Computed values

compound; space group; system; functional; result; experiment
bismuth selenide (Bi2Se3); #114; -; HSE06; "calculated lowest direct bandgap 1.438 eV; median optical transition energy 3.611 eV"; Bi2Se3 (tetradymite type, R-3m): band gap = 0.28 eV
karrooite (MgTi2O5); Cmcm; +0.8% biaxial strain in the (010) plane; GFN1-xTB (tight binding); calculated lowest direct bandgap 1.819 eV; unstrained MgTi2O5 (Cmcm): band gap = 3.6 eV (298 K)
4H-silicon carbide; -; -; LDA (VWN); calculated lowest direct bandgap 3.309 eV; SiC (3C, F-43m): smallest direct gap = 6.0 eV (298 K)
PbHfS3; R-3; +2.25% shear strain between [11-20] and [0001]; HSE06; "calculated lowest direct bandgap 2.468 eV; strain-induced change in total energy 0.843 meV/atom; stress in shear 0.475 GPa"; -